- hexagonal MoP(10-10) on cubic Ag<sub>2</sub>O(110): r2SCAN+rVV10 (remark: this method failed a lab check: work of separation) work of separation W<sub>sep</sub> 1.82 J/m²